Simulation summary

Q: What does DFT-r2SCAN give for T2-MgAl₂C₂?
A: The density is 2.98 g/cc, the formation energy with respect to competing phases is -35 meV/atom and the E_coh is 5.01 eV per atom.

Q: What does PBEsol+DMFT at 600 K with a fixed double counting give for NdVGe3 [P63/mmc] (remark: 4f levels left out)?
A: The share of the density of states projected onto magnetic ions at the poorer gap edge in dynamical mean-field theory (0 if there is no gap or a wide band sets it) is 0.00 %.

Q: What does r²SCAN+rVV10 give for RbTl2Bi [Fm-3m]?
A: The volume is 33.5 A^3/atom.

Q: What does DFT-r2SCAN give for monoclinic NaSr₂AlP₃ [C2/m, No. 12]?
A: The compression modulus is 50 GPa.

Task: estimate the DFT-r2SCAN result for Ti5Co [Cmcm].
Answer: rigidity modulus 48 GPa and elastic modulus 128 GPa

Q: What does r²SCAN+rVV10 give for rhombohedral Bi₈S₃(011̄5) [R3̄m, No. 166]?
A: The vacuum work function is 4.08 eV.

Task: estimate the derived from the RPA on the volume (on r²SCAN's orbitals) result for ThB2C [R-3m].
Answer: thorium density in the compound from the random-phase approximation 7.84 g/cc

Q: What does PBEsol+DMFT at 600 K with a fixed double counting, paramagnetic give for cubic Co₂NbGa [Fm3̄m, No. 225]?
A: The calculated paramagnetic-phase band gap from dynamical mean-field theory is 0.0 eV, the mass enhancement m*/m from DFT+DMFT is 2.06, the γ_DMFT per f.u. is 28.7 mJ/(mol K²), the largest DMFT instantaneous local moment m_inst along the spin quantisation axis is 1.69 μ_B and the largest dynamically screened local magnetic moment along a single axis in the paramagnetic phase (DMFT) is 0.58 μ_B.

Task: estimate the DFT-HSE06 result for monoclinic ZrVO₄ [P2/c, No. 13].
Answer: volume 10.3 A^3/atom

Q: What does r²SCAN+rVV10 give for tetragonal Co₃Ga₂ [P4/mmm, No. 123]?
A: The E_form is -0.15 eV per atom.

Q: What does r²SCANh give for orthorhombic ordered PbZr₀.₄Ti₀.₆O₃ [Pmm2, No. 25]?
A: The net magnetic moment μ is 0.00 Bohr magnetons per atom.

Q: What does DFT-r2SCAN give for TbCrO3 [Pnma]?
A: The density is 7.84 g/cc and the formation energy with respect to competing phases is -76 meV/atom.